First-principles data

NaSr2RuO6 (space group P21/c); OFR2; largest atomic spin magnetic moment: 0.635 Bohr magnetons
BaYBi (space group I4/mmm), (100) surface, 7.3 Å film; DFT-PBEsol; E_vac − EF: 2.83 eV
BaPd4B(001) surface (space group Pnma), film thickness 11.9 Å; DFT-r2SCAN; E_vac − EF: 2.89 eV
Hf2Ti3CN4 (space group I4mm); PET-MAD-S 1.6 (machine-learned potential); elastic stiffness constant C44: 122.3 GPa; Poisson's ratio (Hill): 0.233